DFT results

Compound, Space group, Functional, Formation energy [eV per atom]
Na3La3UTe8, R-3m, r2SCAN+rVV10, -1.49
Cs3CuF7, P4/mbm, DFT (r2SCAN), -2.35
ZrMnTlS₃, No. 63, DFT (r2SCAN), -1.25
Ta2Ni3Pd4, C2/m, DFT (r2SCAN), -0.33